* SiGeO4 (C2221): DFT (r2SCAN) (remark: doubtful: it includes the strain energy of another functional's geometry) energy of mixing from SiO2 and GeO2 in the P41212 structure 13.14 meV/atom